[WC] Ga2 N5 Sc2 Y1 (space group R-3m): direction-averaged hole mass m_h (harmonic mean) = 0.651 m_e